compound & symmetry & functional & result \\
\hline
monoclinic LiPtBr4 & P21/c & r2SCAN+rVV10 & layer electron affinity 5.46 eV; layer thickness between outermost nuclei 2.96 Å; layer spacing in the crystal 6.00 Å; shortest contact between layers 3.72 Å \\
trigonal AcZnI & P-3m1 & r2SCAN+rVV10 & layer electron affinity 4.14 eV; layer thickness between outermost nuclei 8.52 Å; layer strain when freed 0.0 %; layer spacing in the crystal 11.84 Å; shortest contact between layers 4.23 Å \\
Sr(OH)Cl·4H2O & P-1 & r2SCAN+rVV10 & layer electron affinity 2.02 eV; layer thickness between outermost nuclei 6.44 Å; layer spacing in the crystal 7.18 Å; shortest contact between layers 2.17 Å \\
C12H10CoN6O6 & P21/c & r2SCAN+rVV10 & layer electron affinity 3.34 eV; layer net moment 3 μB per formula unit; layer thickness between outermost nuclei 4.71 Å; layer spacing in the crystal 4.87 Å; shortest contact between layers 1.72 Å \\
tetragonal PbIn2F4 & I4/mmm & r2SCAN+rVV10 & layer electron affinity 2.58 eV; layer thickness between outermost nuclei 5.85 Å; layer strain when freed -0.5 %; layer spacing in the crystal 7.85 Å; shortest contact between layers 3.54 Å \\
triclinic Mg3[BPO4(OH)3]2·6H2O & P-1 & r2SCAN+rVV10 & layer electron affinity 0.96 eV; layer thickness between outermost nuclei 11.05 Å; layer spacing in the crystal 9.60 Å; shortest contact between layers 1.71 Å \\
rhombohedral Y2GeI2 & R-3m & r2SCAN+rVV10 & layer electron affinity 4.31 eV; layer thickness between outermost nuclei 7.11 Å; layer strain when freed 0.0 %; layer spacing in the crystal 10.54 Å; shortest contact between layers 4.21 Å \\
monoclinic Cu(IO3)2·2H2O & P21/c & r2SCAN+rVV10 & layer electron affinity 5.42 eV; layer thickness between outermost nuclei 6.14 Å; layer spacing in the crystal 6.47 Å; shortest contact between layers 1.61 Å \\
MnGeI4 & C2/m & r2SCAN+U+rVV10 & layer electron affinity 3.28 eV; layer thickness between outermost nuclei 3.44 Å; layer strain when freed 0.0 %; layer spacing in the crystal 6.86 Å; shortest contact between layers 4.17 Å \\
triclinic C7H7NO6Sr & P-1 & r2SCAN+rVV10 & layer electron affinity 2.47 eV; layer thickness between outermost nuclei 8.15 Å; layer spacing in the crystal 6.91 Å; shortest contact between layers 1.68 Å \\
monoclinic USe2Cl2 & C2/m & r2SCAN+rVV10 & layer electron affinity 4.84 eV; layer thickness between outermost nuclei 4.39 Å; layer spacing in the crystal 6.31 Å; shortest contact between layers 3.34 Å \\
monoclinic InTaI6 & C2/m & r2SCAN+rVV10 & layer electron affinity 4.77 eV; layer thickness between outermost nuclei 3.91 Å; layer spacing in the crystal 6.02 Å; shortest contact between layers 4.08 Å \\